First-principles data

TASK on r2SCAN geometries gives B-doped Ge (Fd-3m, 6.8×10²⁰ cm⁻³, 1.56 at.% substitutional B) (neutral dopants arranged periodically, fixed undoped r2SCAN cell, without spin-orbit interaction, E_c evaluated at L) (remark: the same calculation in HSE06 missed its lab check; the band edge that is followed isn't the host's outermost in this method) a calculated change in the band gap (undoped host with as many holes in jellium) of 0.008 eV. r2SCAN meta-GGA gives InP (F-43m) with Te on 1.56% of the P sites (3.1×10²⁰ cm⁻³) (periodic array of neutral dopants, at the undoped r2SCAN+rVV10 lattice, no spin-orbit coupling) (remark: the same calculation in HSE06 missed its lab check) a calculated change in the band gap (undoped host with as many electrons in jellium) of -0.005 eV. HSE06 on r2SCAN geometries gives 3C-SiC (space group F-43m) doped with 3.0×10²¹ cm⁻³ Al occupying 6.25% of the Si sites (neutral dopants in a periodic supercell, undoped r2SCAN lattice parameters, without SOC) (remark: this method missed its lab check) a calculated change in the band gap (undoped host with as many holes in jellium) of -0.011 eV, an optical effective mass (undoped host with as many holes in jellium) of 0.692 m_e and a unscreened plasma energy (undoped host with as many holes in jellium) of 2.46 eV. HSE06 on r2SCAN geometries predicts that the monoclinic β polymorph of Ga2O3 (C2/m) with Ga-site Si doping (site fraction 8.33%, dopant density 3.2×10²¹/cm³) (dopants: neutral and periodic, site neighbors: 4 O, lattice: undoped r2SCAN, SOC: off) (remark: this method missed its lab check) has a calculated change in the band gap (undoped host with as many electrons in jellium) of -0.297 eV, a rise of the absorption edge (undoped host with as many electrons in jellium) of 1.768 eV, an optical effective mass (undoped host with as many electrons in jellium) of 0.539 m_e and a unscreened plasma energy (undoped host with as many electrons in jellium) of 2.85 eV. TASK on r2SCAN geometries predicts that 3C-SiC (space group F-43m) doped with 1.5×10²¹ cm⁻³ Te occupying 3.12% of the C sites (neutral dopants in a periodic supercell, undoped r2SCAN lattice parameters, without SOC) (remark: the same calculation in HSE06 missed its lab check) has a calculated change in the band gap (undoped host with as many electrons in jellium) of -0.087 eV, an optical effective mass (undoped host with as many electrons in jellium) of 0.382 m_e and a unscreened plasma energy (undoped host with as many electrons in jellium) of 3.30 eV. r2SCAN meta-GGA predicts that 3C-SiC (space group F-43m) doped with 3.0×10²¹ cm⁻³ Bi occupying 6.25% of the Si sites (neutral dopants in a periodic supercell, undoped r2SCAN lattice parameters, without SOC) (remark: the same calculation in HSE06 missed its lab check) has a calculated change in the band gap (undoped host with as many electrons in jellium) of -0.027 eV, an optical effective mass (undoped host with as many electrons in jellium) of 0.411 m_e and a unscreened plasma energy (undoped host with as many electrons in jellium) of 3.18 eV. TASK on r2SCAN geometries gives InAs (F-43m) with Mg on 3.7% of the In sites (6.6×10²⁰ cm⁻³) (periodic array of neutral dopants, at the undoped r2SCAN+rVV10 lattice, no spin-orbit coupling) (remark: the same calculation in HSE06 missed its lab check) a calculated change in the band gap (undoped host with as many holes in jellium) of 0.014 eV, a rise of the absorption edge (undoped host with as many holes in jellium) of 0.416 eV, an optical effective mass (undoped host with as many holes in jellium) of 0.467 m_e and a unscreened plasma energy (undoped host with as many holes in jellium) of 1.39 eV. LAK on r2SCAN geometries gives 3C-SiC (space group F-43m) doped with 1.5×10²¹ cm⁻³ P occupying 3.12% of the C sites (neutral dopants in a periodic supercell, undoped r2SCAN lattice parameters, without SOC) (remark: the same calculation in HSE06 missed its lab check) a calculated change in the band gap (undoped host with as many electrons in jellium) of -0.051 eV, an optical effective mass (undoped host with as many electrons in jellium) of 0.377 m_e and a unscreened plasma energy (undoped host with as many electrons in jellium) of 2.35 eV. r2SCAN meta-GGA gives GaAs (F-43m) with a substitutional tellurium concentration of 1.4×10²¹ cm⁻³ (6.25% of the arsenic sublattice) (neutral dopants in a periodic supercell, undoped r2SCAN lattice parameters, without SOC) (remark: the same calculation in HSE06 missed its lab check) a calculated change in the band gap (undoped host with as many electrons in jellium) of -0.008 eV. LAK on r2SCAN geometries gives 7.6×10²⁰ cm⁻³ Te-doped SiC (polytype 3C, F-43m, C-site dopant fraction 1.56%) (neutral dopants in a periodic supercell, undoped r2SCAN lattice parameters, without SOC) (remark: the same calculation in HSE06 missed its lab check) a calculated change in the band gap (undoped host with as many electrons in jellium) of -0.051 eV, an optical effective mass (undoped host with as many electrons in jellium) of 0.377 m_e and a unscreened plasma energy (undoped host with as many electrons in jellium) of 2.35 eV. HSE06 on r2SCAN geometries gives ZnO in the P63mc structure containing 8.8×10²⁰ indium impurities per cubic centimeter on 2.08% of the zinc lattice positions (neutral dopants in a periodic supercell, undoped r2SCAN lattice parameters, without SOC) (remark: this method missed its lab check) a calculated change in the band gap (undoped host with as many electrons in jellium) of -0.105 eV, a rise of the absorption edge (undoped host with as many electrons in jellium) of 1.056 eV, an optical effective mass (undoped host with as many electrons in jellium) of 0.411 m_e and a unscreened plasma energy (undoped host with as many electrons in jellium) of 1.72 eV. HSE06 on r2SCAN geometries gives In2O3 (Ia-3) with Hf on 3.12% of the In sites (9.5×10²⁰ cm⁻³) (periodic array of neutral dopants, site beside 6 O, at the undoped r2SCAN lattice, site symmetry 2, no spin-orbit coupling) (remark: this method missed its lab check; another form is close in energy, and other methods may prefer it) a calculated change in the band gap (undoped host with as many electrons in jellium) of -0.108 eV, a rise of the absorption edge (undoped host with as many electrons in jellium) of 1.134 eV, an optical effective mass (undoped host with as many electrons in jellium) of 0.368 m_e and a unscreened plasma energy (undoped host with as many electrons in jellium) of 1.89 eV. r2SCAN meta-GGA predicts that SiGe (F-43m) with a substitutional thallium concentration of 1.5×10²¹ cm⁻³ (6.25% of the germanium sublattice) (periodically doped ordered alloy, neutral impurities, r2SCAN cell parameters from before doping, excluding SOC) (remark: the same calculation in HSE06 missed its lab check) has a calculated change in the band gap (undoped host with as many holes in jellium) of 0.032 eV, an optical effective mass (undoped host with as many holes in jellium) of 0.349 m_e and a unscreened plasma energy (undoped host with as many holes in jellium) of 2.41 eV. LAK on r2SCAN geometries gives SiC (polytype 4H, P63mc) with 3.8×10²⁰ cm⁻³ of P impurities at 0.781% occupancy of the Si sublattice (ordered neutral k-site dopants, 4 C neighbors, undoped-host lattice (r2SCAN), site sym. 3m, w/o SOC) (remark: the same calculation in HSE06 missed its lab check; another form is close in energy, and other methods may prefer it) a calculated change in the band gap (undoped host with as many electrons in jellium) of -0.009 eV, an optical effective mass (undoped host with as many electrons in jellium) of 0.421 m_e and a unscreened plasma energy (undoped host with as many electrons in jellium) of 1.11 eV. HSE06 on r2SCAN geometries gives SnO2 (P42/mnm) with a substitutional chlorine concentration of 1.7×10²¹ cm⁻³ (3.12% of the oxygen positions) (non-SOC calculation, ordered array of charge-neutral dopants, local symmetry C_2v, undoped lattice constants from r2SCAN) (remark: this method missed its lab check; another form is close in energy, and other methods may prefer it) a calculated change in the band gap (undoped host with as many electrons in jellium) of -0.156 eV, a rise of the absorption edge (undoped host with as many electrons in jellium) of 1.752 eV, an optical effective mass (undoped host with as many electrons in jellium) of 0.418 m_e and a unscreened plasma energy (undoped host with as many electrons in jellium) of 2.38 eV. TASK on r2SCAN geometries gives 7.6×10²⁰ cm⁻³ Al-doped SiC (polytype 3C, F-43m, Si-site dopant fraction 1.56%) (neutral dopants in a periodic supercell, undoped r2SCAN lattice parameters, without SOC) (remark: the same calculation in HSE06 missed its lab check) a calculated change in the band gap (undoped host with as many holes in jellium) of 0.021 eV, an optical effective mass (undoped host with as many holes in jellium) of 0.655 m_e and a unscreened plasma energy (undoped host with as many holes in jellium) of 1.26 eV. TASK on r2SCAN geometries predicts that InP:Ge (F-43m, N_Ge = 7.3×10²⁰ cm⁻³, 3.7% of P sites) (periodically repeated neutral impurity, at the pure host's r2SCAN+rVV10 lattice constants, SOC not included) (remark: the same calculation in HSE06 missed its lab check) has a calculated change in the band gap (undoped host with as many holes in jellium) of 0.017 eV, a rise of the absorption edge (undoped host with as many holes in jellium) of 0.385 eV, an optical effective mass (undoped host with as many holes in jellium) of 0.503 m_e and a unscreened plasma energy (undoped host with as many holes in jellium) of 1.41 eV. LAK on r2SCAN geometries gives InGaZnO4 (space group R3m) doped with 1.4×10²¹ cm⁻³ W on 11.1% of the Zn sites (crystalline, Ga and Zn in distinct layers, ordered neutral dopants, lattice constants fixed at pristine r2SCAN values, dopant site symmetry m, SOC neglected) (remark: the same calculation in HSE06 missed its lab check) a calculated change in the band gap (undoped host with as many electrons in jellium) of 0.043 eV, a rise of the absorption edge (undoped host with as many electrons in jellium) of 1.903 eV, an optical effective mass (undoped host with as many electrons in jellium) of 0.622 m_e and a unscreened plasma energy (undoped host with as many electrons in jellium) of 2.46 eV. LAK on r2SCAN geometries gives GaAs:Mg (F-43m, N_Mg = 8.1×10²⁰ cm⁻³, 3.7% of Ga sites) (neutral dopants in a periodic supercell, undoped r2SCAN lattice parameters, without SOC) (remark: the same calculation in HSE06 missed its lab check) a calculated change in the band gap (undoped host with as many holes in jellium) of 0.000 eV, a rise of the absorption edge (undoped host with as many holes in jellium) of 0.453 eV, an optical effective mass (undoped host with as many holes in jellium) of 0.433 m_e and a unscreened plasma energy (undoped host with as many holes in jellium) of 1.61 eV. HSE06 on r2SCAN geometries predicts that InGaZnO4 (space group R3m) doped with 3.1×10²¹ cm⁻³ Ta on 25% of the In sites (Ga and Zn ordered into separate layers, periodic impurities in the neutral charge state, lattice vectors from r2SCAN before doping, SOC off) (remark: this method missed its lab check) has a calculated change in the band gap (undoped host with as many electrons in jellium) of -0.244 eV, a rise of the absorption edge (undoped host with as many electrons in jellium) of 1.878 eV, an optical effective mass (undoped host with as many electrons in jellium) of 0.610 m_e and a unscreened plasma energy (undoped host with as many electrons in jellium) of 2.63 eV. TASK on r2SCAN geometries gives SiGe:Bi (F-43m, N_Bi = 2.2×10²⁰ cm⁻³, 0.926% of Ge sites) (periodically doped ordered alloy, neutral impurities, r2SCAN cell parameters from before doping, excluding SOC) (remark: the same calculation in HSE06 missed its lab check) a calculated change in the band gap (undoped host with as many electrons in jellium) of -0.008 eV, an optical effective mass (undoped host with as many electrons in jellium) of 0.306 m_e and a unscreened plasma energy (undoped host with as many electrons in jellium) of 0.989 eV. HSE06 on r2SCAN+rVV10 geometries predicts that 2H-stacked WS2 (P63/mmc) in which niobium substitutes for 4.17% of the tungsten atoms (impurity density 7.7×10²⁰ cm⁻³) (layered bulk crystal, periodic neutral dopants, pristine r2SCAN+rVV10 cell, no SOC) (remark: this method missed its lab check) has a calculated change in the band gap (undoped host with as many holes in jellium) of -0.039 eV, an optical effective mass (undoped host with as many holes in jellium) of 0.720 m_e and a unscreened plasma energy (undoped host with as many holes in jellium) of 1.21 eV. TASK on r2SCAN geometries gives InGaZnO4 (R3m) with F on 1.56% of the O sites (7.7×10²⁰ cm⁻³) (crystal with Ga and Zn in separate layers, periodic array of neutral dopants, site beside 1 Ga and 3 Zn, at the undoped r2SCAN lattice, site symmetry 3m, no spin-orbit coupling) (remark: the same calculation in HSE06 missed its lab check; another form is close in energy, and other methods may prefer it) a calculated change in the band gap (undoped host with as many electrons in jellium) of -0.023 eV, a rise of the absorption edge (undoped host with as many electrons in jellium) of 0.906 eV, an optical effective mass (undoped host with as many electrons in jellium) of 0.399 m_e and a unscreened plasma energy (undoped host with as many electrons in jellium) of 1.63 eV. TASK on r2SCAN geometries predicts that the P63mc phase of GaN incorporating 1.2×10²¹ Ge atoms per cm³ in place of 2.78% of its Ga atoms (neutral dopants in a periodic supercell, undoped r2SCAN lattice parameters, without SOC) (remark: the same calculation in HSE06 missed its lab check) has a calculated change in the band gap (undoped host with as many electrons in jellium) of -0.045 eV, a rise of the absorption edge (undoped host with as many electrons in jellium) of 1.480 eV, an optical effective mass (undoped host with as many electrons in jellium) of 0.444 m_e and a unscreened plasma energy (undoped host with as many electrons in jellium) of 1.95 eV.